| Formula | Symmetry | System | Functional | Remark | Result |
|---|---|---|---|---|---|
| hydroxylated monoclinic HfO2(-111), with 2.3 terminal OH and 2.3 bridging OH per nm² | - | reaction O-InMe2* + H2O → O-InMe(OH)* + CH4 (co-reactant's ligand exchange; following O-H* + InMe3 → O-InMe2* + CH4; the grafted In is bonded to one O and one OH of the surface), 1.31 nm² cell | r²SCAN+rVV10 | charges from the smooth valence density | QTAIM charge on the reacting In atom at the transition state 1.57 e; QTAIM charge on the reacting C atom at the transition state -0.43 e; QTAIM charge on the reacting O atom at the transition state -1.26 e; QTAIM charge on the reacting H atom at the transition state 0.42 e |
| zincblende GaAs | F$\bar{4}$3m | oxygen-boron pair (OAs–BGa), charge 0, spin 1/2, about C3v symmetry, nucleus: Ga with 4 As at 2.45 to 2.46 Å, 6.51 Å from the atom with the most spin, mean of 3 alike | DFT-HSE06 | this charge is never the stable one | spin density integrated over the atom's Voronoi cell 0.002 electrons; site-projected net spin of s character (PAW sphere) 0.001 electrons; site-projected net spin of p character (PAW sphere) 0.001 electrons |